Simulation summary

At the DFT-PBEsol level, ordered Ge0.25Si0.75 (R3m) ((0001) plane strained biaxially by -2.4%) shows an average of the two in-plane principal stresses (tension taken as positive) of -5.338 GPa.
According to DFT (r2SCAN), Cd2TiSnO6 (R3) ((0001) plane strained biaxially by -1.6%) has an average of the two in-plane principal stresses (tension taken as positive) of -5.244 GPa.
According to DFT-PBEsol, shandite Ni3Pb2S2 ((0001) plane strained biaxially by +3%) has an average of the two in-plane principal stresses (tension taken as positive) of 3.058 GPa.
At the DFT-PBEsol level, A7 antimony ((11-20) plane strained biaxially by +1.5%) shows an average of the two in-plane principal stresses (tension taken as positive) of 1.215 GPa.